Simulation summary

* O adsorbed on Ru(0001), O adlayer at 15.7 at./nm² (9 at./cell), energetically preferred site of the most weakly held atom, rest of the layer still on the surface: rev-vdW-DF2 perpendicular height of oxygen measured from the outermost atoms of the clean surface 1.33 Å, shortest O–Ru distance 1.98 Å, distance from O to its nearest O neighbor in the adlayer 2.71 Å, Bader charge of the oxygen atom -0.71 e
* subsurface interstitial O under the Si-terminated MnP-type RhSi(011) surface, axes b < a < c, the most weakly bound atom of an adsorbed layer of 10.1 O atoms/nm² (8 per cell), with the others left on the surface, most stable site up to 2.15 Å deep: rev-vdW-DF2 (remark: the layer reconstructs the surface, and other reconstructions may be lower; a whole plane shifted sideways, so it may depend on the slab's size; metastable, as a structure with a displaced host atom lies lower) perpendicular height of oxygen measured from the outermost atoms of the clean surface -1.19 Å, shortest O–Si distance 1.71 Å, shortest O–Rh distance 2.14 Å, distance from O to its nearest O neighbor in the adlayer 2.51 Å, Bader charge of the oxygen atom -1.48 e